## gas-phase dissociative ionization e⁻ + SiF(OMe)2 → Si(OMe)2⁺ + F + 2 e⁻
PBE0-D3(BJ)//ωB97X-D3(BJ) results
remark: not checked against measurements
thermochemical threshold energy at 0 K: 12.95 eV

## the gas-phase dissociative ionization e⁻ + Mo(NtBu)Me2 → Mo(NtBu)Me⁺ + CH3 + 2 e⁻
r²SCAN-D4//ωB97X-D3(BJ) results
remark: not checked against measurements
thermochemical threshold energy at 0 K: 8.78 eV

## gas-phase dissociative ionization e⁻ + Hf(NMe2)(OH) → Hf(OH) + NMe2⁺ + 2 e⁻
CCSD(T)//ωB97X-D3(BJ) results
remark: not checked against measurements; a ground state's spin is unsure; the ion is taken intact, though it has a lower isomer
thermochemical threshold energy at 0 K: 12.92 eV

## the gas-phase ion-pair formation e⁻ + BCl2(NMe2) → BCl(NMe2)⁺ + Cl⁻ + e⁻
B2GP-PLYP-D3(BJ)//ωB97X-D3(BJ) results
remark: not checked against measurements
thermochemical threshold energy at 0 K: 7.92 eV

## gas-phase ion-pair formation e⁻ + SiH2(OiPr) → SiH(OiPr)⁺ + H⁻ + e⁻
ωB97M-V//ωB97X-D3(BJ) results
remark: not checked against measurements
thermochemical threshold energy at 0 K: 9.61 eV

## dissociative attachment process e + GaCl2(NSi2H6) → Cl⁻ + GaCl(NSi2H6) in the gas phase
B2GP-PLYP-D3(BJ)//ωB97X-D3(BJ) results
remark: not checked against measurements
thermochemical threshold energy at 0 K: 0.74 eV

## gas-phase ion-pair formation e⁻ + ZrCp(NMe2)3 → Zr(NMe2)3⁺ + Cp⁻ + e⁻
B2GP-PLYP-D3(BJ)//ωB97X-D3(BJ) results
remark: not checked against measurements
thermochemical threshold energy at 0 K: 7.54 eV

## capture of a free electron by vapor-phase Co(SiCl3)(CO)4 with dissociation to Co(CO)4⁻ + SiCl3
PBE0-D3(BJ)//ωB97X-D3(BJ) results
remark: not checked against measurements; the double hybrid and the other functionals disagree
thermochemical threshold energy at 0 K: -0.09 eV

## gas-phase electron-impact dissociative ionization e + AlCl2(NC4H8) → AlCl(NC4H8)⁺ + Cl + 2e, ligand: pyrrolidino
r²SCAN-D4//ωB97X-D3(BJ) results
remark: not checked against measurements
thermochemical threshold energy at 0 K: 12.08 eV

## the gas-phase dissociative electron attachment e⁻ + CHClI2 → CClI2 + H⁻
B2GP-PLYP-D3(BJ)//ωB97X-D3(BJ) results
remark: not checked against measurements
thermochemical threshold energy at 0 K: 3.30 eV

## the gas-phase ion-pair formation e⁻ + YHEt2 → YHEt⁺ (rearranged) + C2H5⁻ + e⁻
CCSD(T)//ωB97X-D3(BJ) results
remark: not checked against measurements
thermochemical threshold energy at 0 K: 8.64 eV

## the gas-phase dissociative ionization e⁻ + GeBr4 → GeBr3 + Br⁺ + 2 e⁻
PBE0-D3(BJ)//ωB97X-D3(BJ) results
remark: not checked against measurements
thermochemical threshold energy at 0 K: 14.77 eV

## gas-phase dissociative electron attachment e⁻ + Ga(O)Me → GaMe + O⁻
ωB97M-V//ωB97X-D3(BJ) results
remark: not checked against measurements
thermochemical threshold energy at 0 K: 2.76 eV

## the gas-phase dissociative ionization e⁻ + HiPr-amd → CH3CHNHC(CH3)NCH(CH3)2⁺ + CH3 + 2 e⁻, parent molecule: N,N'-diisopropylacetamidine
ωB97M-V//ωB97X-D3(BJ) results
thermochemical threshold energy at 0 K: 8.96 eV

## electron-induced heterolytic cleavage CHFBrI → CHFI⁺ + Br⁻ in the gas phase
ωB97M-V//ωB97X-D3(BJ) results
remark: not checked against measurements
thermochemical threshold energy at 0 K: 7.54 eV

## the gas-phase dissociative ionization e⁻ + TiCl3(NMe2) → TiCl2(NMe2)⁺ + Cl + 2 e⁻
ωB97M-V//ωB97X-D3(BJ) results
remark: not checked against measurements
thermochemical threshold energy at 0 K: 11.71 eV